Computed values

RPBE ΔSCF on r²SCAN+rVV10 geometries run on bare Ru(0001), surface Ru atom (bonded to 9 Ru, and to C of the adsorbate; level with the adsorbate-free surface's top heavy atom) beside intact adsorbed benzaldehyde, coverage 0.99 per nm² (remark: its lab check passed, but had no case like this) finished: Ru 3d5/2 core-level binding energy (CLBE, Fermi-level reference, aligned to one measured peak) = 279.71 eV, Ru 3d5/2 relative binding energy (substrate line set to zero) = -0.29 eV